{"compound": "O-deficient site (V_O) with added H close to the a-HfO2/a-SiO2 interface", "system": "a-SiO2 side of interface 1, d = 0.8 Å", "method": "HSE06", "remark": "one site in one model; a nearby site is lower; a lower state of another sort isn't counted; includes a wider rearrangement of the stack; an unsure charge correction; not checked against measurements", "binding energy (positive if bound) relative to interstitial H 4.0 Å into the amorphous SiO2 (Fermi level at the CBM of amorphous HfO2) [eV]": 0.14}
{"compound": "rocksalt-structured AlN with 25% of its cation sites taken by Be and 25% by Ge", "system": "0 GPa, Al24Be12Ge12N48 quasirandom supercell, single configuration", "method": "r2SCAN+rVV10", "mean Bader charge of Al [e]": 2.54, "mean Bader charge of Ge [e]": 2.20, "mean Bader charge of Be [e]": 1.74, "mean Bader charge of N [e]": -2.25}
{"compound": "C replacing O, plus added F, near the interface of an amorphous SiO2 layer on amorphous InGaZnO4", "system": "a-InGaZnO4 side of interface 1, d = 5.4 Å", "method": "HSE06", "remark": "one site in one model; this method missed its lab check", "isotropic O-17 hyperfine coupling of the atom with the most spin (charge state +4) [MHz]": -41.0}
{"compound": "Al2O3 on GaSb(001) with Ga termination", "system": "O atom (bonded to 3 Al at 1.77 to 1.93 Å; 4.6 Å into the amorphous Al2O3 from the interface) in a stack", "method": "HSE06 ΔSCF", "remark": "atoms' shifts narrowly missed their lab check; one small model of the interface", "core-level O 1s binding-energy shift (relative to the mean line inside the amorphous Al2O3) [eV]": 0.57}
{"compound": "AlOs", "space_group": "Pm-3m, #221", "system": "La impurity, element-rich limits at μi = μi(pure element) or where a vacancy formation energy reaches zero, other compounds neglected", "method": "PBEsol on r2SCAN geometries", "remark": "the same calculation in r2SCAN missed its lab check; this route is in doubt", "equilibrium activation energy of diffusion by Os vacancies, from its most stable site (Os-rich) [eV]": 4.04, "equilibrium activation energy of diffusion by Al vacancies, from its most stable site (Os-rich) [eV]": 5.87, "equilibrium activation energy of diffusion by Os vacancies, from its most stable site (Al-rich) [eV]": 3.34, "equilibrium activation energy of diffusion by Al vacancies, from its most stable site (Al-rich) [eV]": 7.99}
{"compound": "NO adsorbed on bare Cu2O(111)", "system": "coverage 0.81 per nm², intact", "method": "rev-vdW-DF2//r2SCAN+rVV10", "remark": "not checked against measurements; distant slab atoms move, so it may depend on the cell's size; the surface is metastable, as it has a lower form", "adsorption energy (negative if bound) [eV]": -1.24}
{"compound": "the reaction ZrBr2* → ZrBr* + Br* on Si-terminated ZrSi2(021) (axes c < a < b)", "method": "optB88-vdW//rev-vdW-DF2", "remark": "this method puts whole depositions too far uphill", "reaction energy (each species adsorbed separately) [eV]": 0.07}
{"compound": "monoclinic HfO2", "space_group": "P21/c", "system": "S on O's site next to Zr on Hf's site, in its lowest form at each charge", "method": "HSE06", "remark": "the supercell may bias an open shell's anisotropy; not checked against measurements", "change in formation energy at a hydrostatic volume change of -1.5% (charge -1, Fermi level at the valence band top) [meV]": 133, "change in formation energy at a hydrostatic volume change of +1.5% (charge -1, Fermi level at the valence band top) [meV]": -144, "change in formation energy at -2% biaxial strain in the (001) plane (charge -1, Fermi level at the valence band top) [meV]": 709, "change in formation energy at +2% biaxial strain in the (001) plane (charge -1, Fermi level at the valence band top) [meV]": -624, "change in formation energy at -1% strain under uniaxial stress along [100] (charge -1, Fermi level at the valence band top) [meV]": 64, "change in formation energy at +1% strain under uniaxial stress along [100] (charge -1, Fermi level at the valence band top) [meV]": -74}
{"compound": "single-electron reduction [Ru(C6H5O7)(H2O)3] → [Ru(C6H5O7)(H2O)3]⁻ in aqueous solution", "system": "ligand, in any protonation state: citrate", "method": "ωB97M-V/SMD//B3LYP-D4 with 12 explicit outer waters", "remark": "the method's mean absolute error on like measurements is 0.19 V; a structure keeps a stray imaginary mode", "standard reduction potential vs SHE [V]": -0.18}
{"compound": "Ir deposition on an Ir(100) substrate by thermal ALD with sequential exposures to IrF6 and then B2H6", "system": "doses: 10 Pa for 2 s then 100 Pa for 10 s, with 5 s purges", "method": "a mean-field microkinetic model on optB88-vdW//rev-vdW-DF2 (worse than guessing on published processes)", "remark": "this model missed its lab check; saturation is unsure, as dense layers rebuild the surface", "lowest temperature of the ALD window (scanned from 50 to 400 °C) [°C]": 275, "highest temperature of the ALD window (scanned from 50 to 400 °C) [°C]": 400}
{"compound": "CH3CH(CH2)CH3 adlayer on Al-terminated Ni2Al3(10-11)", "system": "1.21 nm² surface supercell", "method": "RPBE//rev-vdW-DF2", "remark": "not checked against measurements; a forced packing, past saturation", "mean formation energy per adsorbate (5.8 per nm², against CH4(g) and H2(g)) [eV]": 4.17, "mean formation energy per adsorbate (6.6 per nm², against CH4(g) and H2(g)) [eV]": 4.92, "mean formation energy per adsorbate (8.3 per nm², against CH4(g) and H2(g)) [eV]": 7.08}
{"compound": "beta-Ga2O3", "space_group": "C2/m, #12", "system": "Be_Ga-Hf_Ga pair, ground-state structure at each charge state q", "method": "HSE06", "remark": "not checked against measurements", "relaxation volume (charge 0) [Å³]": -1.1, "slope of the formation energy with tensile biaxial strain in the (001) plane (charge 0) [meV/%]": 8, "slope of the formation energy with tensile strain under uniaxial stress along [100] (charge 0) [meV/%]": -5}
{"compound": "O vacancy near the HfO2/SiO2/Si0.5Ge0.5(001) interface (Si0.5Ge0.5 strained to Si)", "system": "0.3 Å into the Si0.5Ge0.5 from interface 1, the upper (001) face of Si0.5Ge0.5 against SiO2, total charge 0, reaction: Si-Si + HF → Si-F + H-Si", "method": "r2SCAN+rVV10", "remark": "one path at one site in one model; an end point may not be fully relaxed; more than one step, with one saddle converged; not checked against measurements", "reverse barrier [eV]": 1.75}
{"compound": "HCHO* → CH2* + O* on Rh(111) with 2.5 Me-amd per nm²", "system": "1.57 nm² cell, Me-amd: N,N'-dimethylacetamidinate", "method": "harmonic transition-state theory on RPBE//rev-vdW-DF2", "remark": "any barrier to entering the layer is left out", "log10 of the reaction probability per collision from the gas (300 °C, if the layer doesn't block it)": -12.7}
{"compound": "amorphous ternary oxide containing gallium and zinc in a mole ratio of 1 to 1", "system": "Zn atom (bonded to 4 O; 2.22 Å from the defect) at interstitial H (charge -1; as a hydroxyl; nearest metals Zn at 2.2 Å, Zn at 2.5 Å, Ga at 2.7 Å, Ga at 2.8 Å and Ga at 3.0 Å)", "method": "r²SCAN", "remark": "not checked against measurements; a learned potential made the glass; metals trap two of the electrons; without the cell's charged background, about 0.2 eV higher per unit of positive charge; with the core hole its sign may differ", "initial-state Zn 1s binding-energy shift (relative to its element's mean in the defect-free film) [eV]": 0.01, "initial-state Zn 1s binding-energy shift (relative to the same atom without the defect) [eV]": -0.24}
{"compound": "diamond cubic Si", "system": "Ge_Si-Te_Si pair, M_tot = 1 μ_B at q = +1, M_tot = 0 μ_B at q = 0", "method": "r2SCAN + one-dimensional multiphonon theory with HSE06 coupling", "remark": "depends on the cell's size; from an extrapolated curve; other routes probably dominate; such values missed their lab check badly, and real capture can be far faster", "direct multiphonon capture cross-section at 300 K (electron capture at charge +1) [cm²]": 7e-15}